At the r2SCAN on HSE06 geometries level, the F-B pair ($\mathrm{F_{i}}$–$\mathrm{B_{C}}$) in 4H-SiC (4H polytype, charge -1, spin 1/2, on the quasi-cubic site of C, about Cs symmetry, nucleus: C with 4 Si at 1.86 to 1.93 Å, 4.49 Å from the atom with the most spin) (remark: this charge is never the stable one; in a test radical the isotropic part was over 25% off the all-electron value) shows a ¹³C Fermi contact term a of 5.38 MHz and a dipolar part of the ¹³C hyperfine interaction, (A∥ − A$_{iso}$)/2 of 1.90 MHz.

At the r2SCAN on HSE06 geometries level, a Pt substitutional ($\mathrm{Pt_{C}}$) in cubic C in Fd$\bar{3}$m, no. 227 (charge -1, spin 3/2, about Td symmetry, nucleus: C with 4 C at 1.49 to 1.56 Å, 2.59 Å from the atom with the most spin, mean of 12 alike) (remark: in a test radical the isotropic part was over 25% off the all-electron value) shows a ¹³C Fermi contact term a of -1.82 MHz and a dipolar part of the ¹³C hyperfine interaction, (A∥ − A$_{iso}$)/2 of 0.44 MHz.